Q: What does rev-vdW-DF2 give for InGaSeTe (R3m)?
A: The volume is 31.0 Å³/atom.